Simulation summary

step in which adsorbed MoF5 and adsorbed Si react to give adsorbed MoF4 and adsorbed SiF on Mo(110); harmonic transition-state theory on rev-vdW-DF2 (remark: this method missed its lab check on barriers); log₁₀(k1/s⁻¹), forward step, per site with θ = 1 for each adsorbed reactant, T = 200 °C 5.3; log₁₀(k1/s⁻¹), forward step, per site with θ = 1 for each adsorbed reactant, T = 300 °C 6.6; log₁₀(k1/s⁻¹), forward step, per site with θ = 1 for each adsorbed reactant, T = 400 °C 7.6; log10 of the reverse rate constant in s⁻¹ at 300 °C, per site at unit coverages -1.1
the reaction RuHCl3* + H* → RuCl3* + H2* on Ru(0001); harmonic transition-state theory on optB88-vdW//rev-vdW-DF2 (remark: the same calculation in rev-vdW-DF2 missed its lab check on barriers; only an estimate, as no saddle converged; further bonds break past the saddle); log₁₀(k1/s⁻¹), forward step, per site with θ = 1 for each adsorbed reactant, T = 200 °C 3.5; log₁₀(k1/s⁻¹), forward step, per site with θ = 1 for each adsorbed reactant, T = 300 °C 5.8; log₁₀(k1/s⁻¹), forward step, per site with θ = 1 for each adsorbed reactant, T = 400 °C 7.4; log10 of the reverse rate constant in s⁻¹ at 300 °C, per site at unit coverages 11.8